crystal & symmetry & functional & remark & lowest magnon velocity [km s⁻¹] \\
\hline
La2MgMnSe5 & Cmc21 & r2SCAN meta-GGA & - & 0.12 \\
PdInIrO$_6$ & P$\bar{3}$1c & r2SCAN meta-GGA & - & 0.95 \\
AgCuFeO$_4$ & C2/m & r2SCAN meta-GGA & - & 9.9 \\
Zn$_2$MnSe$_3$ & Cc & r2SCAN meta-GGA & - & 0.45 \\
Sc$_3$Te & Pnma & r2SCAN meta-GGA & - & 22 \\
Y$_2$IrO$_6$ & P2$_1$/c & r2SCAN meta-GGA & - & 1.3 \\
HfTi2Ta & P4/mmm & r2SCAN meta-GGA & The state that began with all its spins parallel has lost its moments, and lies 83 meV per spin above this order in r2SCAN, which is far less than parallel spins do in the model. So its spins don't follow the model, and none of these values can be relied on & 33 \\
BaLaBiCuO$_5$ & P4mm & r2SCAN meta-GGA & - & 7.3 \\
Mg$_{14}$MnVO$_{16}$ & P4/mmm & r2SCAN meta-GGA & - & 2.2 \\
CaCu$_2$O$_3$ & Cmmm & r2SCAN meta-GGA & - & 8.7 \\
VRhPdCu & P4mm & r2SCAN meta-GGA & - & 26 \\
V$_5$Ge$_3$ & I4/mcm & r2SCAN meta-GGA & The state that began with all its spins parallel has lost its moments, and lies 20 meV per spin above this order in r2SCAN, which is far less than parallel spins do in the model. So its spins don't follow the model, and none of these values can be relied on & 150 \\